DFT results

1. ZrTiPd2Si2 [R3m], +2.4% biaxial strain in the (11-20) plane: DFT (PBEsol) reciprocal of the direction-averaged inverse hole effective mass 0.721 m₀, median optical transition energy 2.497 eV, E_strained − E_unstrained 15.20 meV atom⁻¹, half-trace of the in-plane stress tensor (compression negative) 5.700 GPa
2. orthorhombic thallium lead iodide [Cmcm, orthorhombic], +3.6% biaxial strain in the (001) plane, other dimensions held: r2SCAN meta-GGA (remark: doubtful) reciprocal of the direction-averaged inverse hole effective mass 0.875 m₀
3. C4H10N2S4 [P21/c], +1.5% shear strain between [010] and [001]: DFT-LDA reciprocal of the direction-averaged inverse hole effective mass 1.306 m₀
4. triclinic Ba4SnGe3O12 [P1, triclinic]: DFT (PBEsol) reciprocal of the direction-averaged inverse hole effective mass 2.788 m₀
5. triclinic C6H12N2PdS4 [P-1, triclinic], at 6 GPa: r2SCAN+D3(BJ) reciprocal of the direction-averaged inverse hole effective mass 1.915 m₀
6. MgIn2CdCl6 [R3]: r2SCAN meta-GGA reciprocal of the direction-averaged inverse hole effective mass 1.603 m₀
7. triclinic Rb2GeBr3Cl2I [P1, triclinic]: DFT (PBEsol) reciprocal of the direction-averaged inverse hole effective mass 0.858 m₀, Voigt–Reuss–Hill shear modulus 5.07 GPa, Young's modulus (Voigt–Reuss–Hill average) 13.40 GPa, maximum zone-centre phonon frequency ω_max of the modelled cell 289.7 1/cm, median optical transition energy 5.555 eV, configurational energy relative to the ordered Cm structure containing 60% unlike pairs -3.225 meV atom⁻¹
8. tetragonal AuInS2 [P42/m, tetragonal], -0.5% biaxial strain in the (001) plane: MGGAC (remark: doubtful) reciprocal of the direction-averaged inverse hole effective mass 1.607 m₀
9. tetragonal Mg2CdHgTe4 [I-4, tetragonal]: r2SCAN meta-GGA reciprocal of the direction-averaged inverse hole effective mass 0.309 m₀
10. rhombohedral Al6N5As [R3, rhombohedral], -0.5% biaxial strain in the (0001) plane: r2SCAN meta-GGA reciprocal of the direction-averaged inverse hole effective mass 0.857 m₀, E_strained − E_unstrained 0.818 meV atom⁻¹, half-trace of the in-plane stress tensor (compression negative) -2.019 GPa
11. HgGa4As4S [R3m], +1.2% biaxial strain in the (10-10) plane: r2SCAN meta-GGA reciprocal of the direction-averaged inverse hole effective mass 0.090 m₀, E_strained − E_unstrained 2.885 meV atom⁻¹, half-trace of the in-plane stress tensor (compression negative) 1.702 GPa
12. monoclinic TlZn2I5 [C2, monoclinic], on the lattice of CsZn2I5: DFT-LDA (remark: doubtful) reciprocal of the direction-averaged inverse hole effective mass 1.702 m₀
13. monoclinic Sr2Ca2MgCdP4 [Cm, monoclinic]: DFT (PBEsol) reciprocal of the direction-averaged inverse hole effective mass 0.381 m₀
14. Cs4ZnCdSb2H2 [Pm], -1% uniaxial strain along [001]: DFT (PBEsol) (remark: doubtful) reciprocal of the direction-averaged inverse hole effective mass 0.395 m₀
15. monoclinic In3Ga2AlP6 [Pm, monoclinic], +2.25% shear strain between [010] and [100]: PBEsol+D3 reciprocal of the direction-averaged inverse hole effective mass 0.212 m₀
16. β-tellurium dioxide [Pbca, orthorhombic], at 4 GPa: rev-vdW-DF2 reciprocal of the direction-averaged inverse hole effective mass 0.754 m₀
17. monoclinic Bi3SbS3 [P21/m, monoclinic]: DFT (PBEsol) reciprocal of the direction-averaged inverse hole effective mass 0.131 m₀
18. 21R-silicon carbide [R3m, rhombohedral]: GFN1-xTB (tight binding) (remark: doubtful: the result may have an error that comes from the set-up or the analysis) reciprocal of the direction-averaged inverse hole effective mass 0.921 m₀ [observed: SiC (phase not stated): hole mass 1 m_e (mean value)]
19. tetragonal CHN [I4mm], at 4 GPa: r2SCAN+D3(BJ) (remark: doubtful) reciprocal of the direction-averaged inverse hole effective mass 1.847 m₀
20. orthorhombic Cu2CdSiTe4 [Aem2, orthorhombic]: DFT (PBEsol) (remark: doubtful: the gap is so narrow that the bands may be inverted) reciprocal of the direction-averaged inverse hole effective mass 0.096 m₀
21. orthorhombic indium vanadate, +1% biaxial strain in the (001) plane: r2SCAN meta-GGA (remark: doubtful) reciprocal of the direction-averaged inverse hole effective mass 1.496 m₀
22. tetragonal potassium uranate [I4/mmm, tetragonal]: rVV10+U reciprocal of the direction-averaged inverse hole effective mass 6.449 m₀
23. NiTa2O6 [Cmmm]: r2SCAN meta-GGA (remark: not the ground state; doubtful) reciprocal of the direction-averaged inverse hole effective mass 2.782 m₀
24. Pb5S2SeTe2 [I4mm]: r2SCAN meta-GGA reciprocal of the direction-averaged inverse hole effective mass 0.303 m₀
25. monoclinic C22Cl14 [C2/m, monoclinic]: r2SCAN+D3(BJ) reciprocal of the direction-averaged inverse hole effective mass 0.987 m₀
26. tetragonal sodium lanthanum titanate [P4/mmm, tetragonal], +2% biaxial strain in the (100) plane, other dimensions held: r2SCAN meta-GGA (remark: doubtful) reciprocal of the direction-averaged inverse hole effective mass 1.242 m₀
27. tetragonal carbon dioxide [P42/mnm, tetragonal], at 4 GPa: PBEsol+D3 (remark: doubtful) reciprocal of the direction-averaged inverse hole effective mass 2.198 m₀
28. Cs2GeClBr3 [Immm], -3% biaxial strain in the (001) plane, other dimensions held: SCAN+rVV10 reciprocal of the direction-averaged inverse hole effective mass 0.118 m₀, E_strained − E_unstrained 13.17 meV atom⁻¹, half-trace of the in-plane stress tensor (compression negative) -2.030 GPa
29. tetragonal Na2BaNb2O7 [I4/mmm, tetragonal]: TASK reciprocal of the direction-averaged inverse hole effective mass 1.992 m₀
30. triclinic C10H7P3 [P-1, triclinic]: DFT-LDA (remark: doubtful) reciprocal of the direction-averaged inverse hole effective mass 2.829 m₀
31. monoclinic BeZnSiGeAs4 [C2, monoclinic], C2 order: DFT (PBEsol) reciprocal of the direction-averaged inverse hole effective mass 0.180 m₀, ΔE vs. I-4 order -2.625 meV atom⁻¹
32. rhombohedral CdAl2SiO6 [R3, rhombohedral]: r2SCAN meta-GGA (remark: doubtful) reciprocal of the direction-averaged inverse hole effective mass 1.846 m₀